{"formula": "an extra Ta atom in fluorosilicate glass (SiOF) with 7% F", "case": "charge +3, Fermi level at mid-gap, mean over cells' lowest sites", "xc": "HSE06 on r2SCAN geometries", "remark": "not checked against measurements; the glass is a bond-switching model", "formation energy with μ_Ta set to the energy of an isolated Ta atom [eV]": -1.03}
{"formula": "breaking of the silicon-silicon bond in Si(SiH3)(OH)2-SiH3 (a molecular model of silicon) by the OH⁻ ion in water", "case": "2 further explicit waters, etchant at 1 mol/L, associative path", "xc": "r2SCAN-D4/SMD//B3LYP-D4", "remark": "this method missed its lab check; the change with temperature is unreliable", "log10 of the Eyring rate constant per bond (s⁻¹) at 80 °C and 1 M etchant": 5.4}